First-principles data

* platinum silicide (1 1 1) surface [No. 62], outer planes as cut: Pt/Si/Pt/Si2 at depths of 0.0/0.8/1.1/1.2 Å, axes: 5.7 × 3.6 × 6.0 Å: optB88-vdW//rev-vdW-DF2 (remark: not checked against measurements) electron work function 5.24 eV [measured: PtSi (Pnma): work function 4.97 eV]